| formula | space group | system | method | remark | result |
|---|---|---|---|---|---|
| B2 neptunium arsenide | - | neutral Np vacancy, supercell of 32 atoms | r2SCAN | - | density of states within about 0.4 eV of the Fermi energy 0.804 states/eV per atom; spin polarization ratio near the Fermi energy 90.22 %; total magnetic moment per cell 56.92 Bohr magnetons; maximum local spin moment 3.684 Bohr magnetons |
| Ge2Sb4Se3Te5 | Cm | As dopant on a Te site (site 5 of 5), on 1 of 15 sublattice sites | HSE06 | doubtful: it includes the strain energy of another functional's geometry | substitution energy 0.32 eV |
| NiPtV6 | Pm-3 | Li dopant on a Ni site, on 1 of 4 sublattice sites | r²SCAN+SOC | - | density of states within about 0.4 eV of the Fermi energy 1.122 states/eV per atom |
| Ti4Nb3Pd | Pmmm | - | r2SCAN | - | density of states within about 0.4 eV of the Fermi energy 1.389 states/eV per atom |
| InCu2O4 | I41/a | neutral He interstitial, supercell of 28 atoms | HSE12s | - | total magnetic moment per cell 4 Bohr magnetons; maximum local spin moment 0.770 Bohr magnetons |
| perovskite calcium stannate | - | Ta dopant on a Sn site, on 1 of 8 sublattice sites | r2SCAN | - | substitution energy -3.16 eV |
| FeCuO3 | R-3 | - | r²SCAN+rVV10 | not the ground state | maximum local spin moment 1.875 Bohr magnetons |
| Ca2CdSbBi | Cmc21 | neutral Cd vacancy, 30-atom supercell, referenced to the pure elements | GAM | doubtful: it includes the strain energy of another functional's geometry | defect formation energy 0.40 eV |
| InCu4Ag | F-43m | neutral Cu antisite on the Ag site, 24-atom supercell, referenced to the pure elements | LDA | doubtful: it includes the strain energy of another functional's geometry | defect formation energy 0.53 eV |
| (11-20)-oriented NiAs-type niobium monosulfide surface | - | 6.5 Å thick | r2SCAN | - | mean NN distance 2.424 Å; slab thickness between the outermost nuclei 5.423 Å; shortest nearest-neighbor distance 2.346 Å |
| CaNi2O5 | Pmmn | Pt substituting for Ni, 1 in 8 | HSE06 | - | density of states within about 0.4 eV of the Fermi energy 0.009 states/eV per atom; total magnetic moment per cell 6 Bohr magnetons; maximum local spin moment 0.894 Bohr magnetons |
| Pt5Rh2Fe2 | Fmmm | - | PBEsol | - | average volume per atom 14.0 Å3/atom |
| Hf5TeSe7 | Cm | - | PBEsol | - | average volume per atom 23.0 Å3/atom |
| Mo3Ta4 | R3m | - | EAM (force field) | - | G_VRH 87.31 GPa; VRH-averaged elastic modulus E 231.3 GPa; elastic stiffness c11 344.6 GPa; elastic stiffness c12 165.1 GPa; elastic stiffness c13 153.2 GPa; elastic stiffness c33 347.2 GPa |
| Zn3AgPt12 | P4/mmm | neutral Zn vacancy (site 2 of 2), supercell of 32 atoms | N12 | - | density of states within about 0.4 eV of the Fermi energy 0.814 states/eV per atom |
| TiP2O6F2 | P-3 | - | rVV10 | - | lowest optical-branch frequency at the BZ center (negative for an imaginary mode) 77.07 1/cm |
| (11-20)-oriented HgCaI2 surface | R-3m | 15.4 Å thick | r2SCAN | - | E_surf 0.21 J/m^2 |
| BiSn2In9 | P4/mmm | neutral Sn antisite on the In site (site 1 of 4), supercell of 24 atoms | PBEsol | - | density of states within about 0.4 eV of the Fermi energy 0.503 states/eV per atom |
| CsKAgSb | Ama2 | - | HSE06 | doubtful | directional harmonic mean hole mass ⟨1/mh*⟩⁻¹ 1.557 m₀ |
| NiAgZn4 | C2/m | (100) surface, 4.3 Å film | r2SCAN | - | mean NN distance 2.479 Å; slab thickness between the outermost nuclei 2.721 Å; shortest nearest-neighbor distance 2.432 Å |
| Au5Re | Amm2 | - | PBEsol | - | net spin moment 0.10 μB per atom |
| Ru3Ge7 | Im-3m | neutral Ru vacancy, supercell of 40 atoms | r2SCAN | - | density of states within about 0.4 eV of the Fermi energy 0.301 states/eV per atom |
| WMo3Se8 | Imm2 | neutral W-on-Mo antisite (site 1 of 2), 24-atom cell, from the pure elements | HSE06 | doubtful: it includes the strain energy of another functional's geometry | defect formation energy 0.37 eV |
| In2V4CN | P-3m1 | - | LDA | - | density of states within about 0.4 eV of the Fermi energy 0.793 states/eV per atom |